## T-phase (P42/nmc) Hf0.5Zr0.5O2 (101) film with 6 layers of metal ions and vacuum on both sides, Miller indices w.r.t. a = 3.6, b = 3.6, c = 5.2 Å, alternating Hf/Zr planes, clean, 1 V_O and 2 Ga_Hf per 45 Å², subsurface dopants (cation layer 2)
r2SCAN on r2SCAN+rVV10 geometries results
remark: not checked against measurements; the doped film is only metastable
ΔE_sol per Ga, β-Ga2O3 → m-HfO2: 0.481 eV per Ga
change in vacuum-level offset upon doping (face nearer the dopants minus far face): -0.79 eV